DFT results

film of zinc-blende ZnTe(100) on monoclinic NdSe₂(100); r2SCAN+rVV10; interfacial work of separation 0.802 J/m^2; shortest interatomic distance across the interface 2.70 Å; interfacial dipole energy 0.0824 eV
Fm-3m RbBr(100) on Pnma SrGd2O4(001); r2SCAN+rVV10; interfacial work of separation 0.440 J/m^2; shortest interatomic distance across the interface 2.87 Å; interfacial dipole energy -0.506 eV
R-3m RbPrSe2(10-14) on I4/mmm SnF4(001); r2SCAN+rVV10; interfacial work of separation 0.395 J/m^2; shortest interatomic distance across the interface 2.59 Å; interfacial dipole energy -2.12 eV
film of rutile IrO₂(101) on chalcopyrite CaGeN₂(101); r2SCAN+rVV10 (remark: this method failed a lab check: work of separation); interfacial work of separation 2.13 J/m^2